DFT results

Q: What does r²SCAN give for a Zn atom (bonded to 3 O; to 4 O without the defect; 3.34 Å from the defect) at an O vacancy holding one H (charge +1; as H on metal; the missing O was bonded to 1 In and 2 Zn; nearest metals In at 1.9 Å, Zn at 2.2 Å, Zn at 2.3 Å, Zn at 3.3 Å and In at 4.1 Å) in low-density a-InGaZnO4 (ρ = 5.24 g/cm³) (remark: such values missed their lab check; a learned potential made the glass; includes a lasting rearrangement of the glass)?
A: The ⁶⁷Zn NQCC (C_Q) is 49.4 MHz and the EFG asymmetry parameter η is 0.23.